MACE-MPA-0 (machine-learned potential) run on titanium vanadium silicide TiVSi₄ in Amm2 finished: frequency of the lowest Γ-point optical mode (negative values denote imaginary frequencies) = 150.1 cm-1
PBE+D3(BJ) run on CdTiO₂Cl₂ in Pmm2 (remark: doubtful) finished: electron effective mass = 1.02 m_0
r²SCAN+D3(BJ) run on Al₆P₅As in Cm finished: calculated VBM–CBM gap = 1.83 eV
mBJ run on scandium indium aluminum nitride ScIn₄Al₃N₈ in Pm, on the lattice of ScGa4Al3N8 finished: calculated VBM–CBM gap = 2.18 eV
DFT-LDA run on β-SnS (remark: doubtful: the gap is so narrow that the bands may be inverted) finished: direction-averaged hole mass mh (harmonic mean) = 0.115 m_0 [experimental value: SnS (orthorhombic, Pnma): hole mass = 0.95 m_e (density-of-states)]
r²SCAN+rVV10 run on Mg2CdHg3O6 in R3 finished: calculated VBM–CBM gap = 0.00 eV
DFT (PBEsol) run on lead zirconium titanium oxide Pb₂ZrTiO₆ in R3m, -0.8% biaxial strain in the (0001) plane finished: electron effective mass = 1.13 m_0
DFT-LDA run on CaCO₃ in Pnma (remark: doubtful: it includes the strain energy of another functional's geometry) finished: E_f = -2.50 eV/atom [experimental value: formation enthalpy = -1207.1 kJ/mol (aragonite)]